monoclinic Ag4TeO5 (100) surface (C2/c) / DFT (r2SCAN) / ionization potential 5.52 eV
rhombohedral CaVO2 (10-14) surface (R-3m) / r²SCAN+U / ionization potential 1.93 eV
rhombohedral CdAl4As4S (11-20) surface (R3m) / DFT (r2SCAN) / ionization potential 5.68 eV
orthorhombic Na3Sr2SbO6 (103) surface (Fddd) / DFT (r2SCAN) / ionization potential 4.13 eV
orthorhombic SrYAgSe3 (011) surface (Cmcm) / DFT (r2SCAN) / ionization potential 5.20 eV
trigonal ordered Mg0.5Cd0.5Te (11-20) surface (P3m1) / r²SCAN+rVV10 / ionization potential 5.81 eV
α-Zn2V2O7 (C2/c), (11-1) surface / DFT (r2SCAN) / ionization potential 7.59 eV
alpha-silver antimony disulfide (101) surface (C2/c) / r²SCAN+rVV10 / ionization potential 5.17 eV
Ho2Te3 (Fddd), (010) surface / r²SCAN+rVV10 (remark: 4f levels left out) / ionization potential 5.25 eV
orthorhombic Rb2Te3 (011) surface (Pnma) / r²SCAN+rVV10 / ionization potential 3.73 eV
tetragonal AgPS (110) surface (I-4) / r²SCAN+rVV10 / ionization potential 5.88 eV
Bi(N3)3 (P-1), (010) surface / DFT (r2SCAN) / ionization potential 7.33 eV